Simulation summary

Crystal	System	Theory	Remark	Initial-state Cu 2p BE shift vs. pristine bulk (one atom, 3.4 Å from defect center) [eV]	Initial-state Cu 2p BE shift vs. pristine bulk (one atom, 3.5 Å from defect center) [eV]	Initial-state Cu 2p core-level shift (CLS) in binding energy vs. pristine bulk, mean over 2 atoms 3.6 Å from the defect centre [eV]	Initial-state Cu 2p BE shift vs. pristine bulk (one atom, 3.8 Å from defect center) [eV]	Initial-state Cu 2p BE shift vs. pristine bulk (one atom, 4.1 Å from defect center) [eV]	Initial-state Cu 2p BE shift vs. pristine bulk (one atom, 5.4 Å from defect center) [eV]
cuprite (dicopper oxide)	H-H pair (Hᵢ–Hᵢ), charge 0	DFT-r2SCAN	such values missed their lab check, which had only other elements	-0.02	-0.03	-0.03	-0.22	-0.21	0.14